Calculated properties

Task: estimate the r2SCAN meta-GGA result for the V_Pd–H complex in palladium silicide (Pd2Si) in P-62m (energetically most favorable Pd site, H adjacent to 2 Pd).
Answer: energy quantum of the softest of the three localised hydrogen vibrations with the host held fixed 57 meV, ħω_2 of H in the frozen host (ω1 ≤ ω2 ≤ ω3) 138 meV and vibrational quantum hν of H in a rigid host (stiffest of three modes) 140 meV

Task: estimate the r2SCAN meta-GGA result for hydrogen hopping between interstitial positions in titanium disilicide (TiSi2) in Cmcm (highest saddle point for diffusion in the (010) plane, H coordinated by 1 Ti and 3 Si).
Answer: ħω of H (softer of two modes perpendicular to the path, fixed host) 87 meV and higher vibrational energy ħω of H perpendicular to the migration path (host atoms fixed) 192 meV

Q: What does r2SCAN meta-GGA give for the V_N–H complex in diniobium nitride (Nb2N) in P-31m (energetically most favorable N site, H adjacent to 6 Nb)?
A: The energy quantum of the softest of the three localised hydrogen vibrations with the host held fixed is 96 meV, the ħω_2 of H in the frozen host (ω1 ≤ ω2 ≤ ω3) is 106 meV and the vibrational quantum hν of H in a rigid host (stiffest of three modes) is 106 meV.

Task: estimate the r2SCAN meta-GGA result for hydrogen hopping between interstitial positions in ditantalum nitride (Ta2N) in P-31m (H surrounded by 4 Ta and 3 N at the rate-determining saddle point for three-dimensional diffusion).
Answer: ħω of H (softer of two modes perpendicular to the path, fixed host) 205 meV and higher vibrational energy ħω of H perpendicular to the migration path (host atoms fixed) 251 meV

Task: estimate the r2SCAN meta-GGA result for one hydrogen atom captured by a single vacancy in ruthenium (Ru) in P6_3/mmc (H coordinated by 3 Ru).
Answer: energy quantum of the softest of the three localised hydrogen vibrations with the host held fixed 102 meV, ħω_2 of H in the frozen host (ω1 ≤ ω2 ≤ ω3) 102 meV and vibrational quantum hν of H in a rigid host (stiffest of three modes) 144 meV

Q: What does r2SCAN meta-GGA give for hydrogen hopping between interstitial positions in gold (Au) in Fm-3m (at the highest-energy saddle point for 3D diffusion, H coordinated by 4 Au)?
A: The ħω of H (softer of two modes perpendicular to the path, fixed host) is 80 meV and the higher vibrational energy ħω of H perpendicular to the migration path (host atoms fixed) is 104 meV.

Task: estimate the r2SCAN meta-GGA result for hydrogen hopping between interstitial positions in ruthenium dioxide (RuO2) in P4_2/mnm (at the highest-energy saddle point for 3D diffusion, H coordinated by 1 O) (remark: run without spin, though r2SCAN would give the crystal moments).
Answer: ħω of H (softer of two modes perpendicular to the path, fixed host) 174 meV and higher vibrational energy ħω of H perpendicular to the migration path (host atoms fixed) 361 meV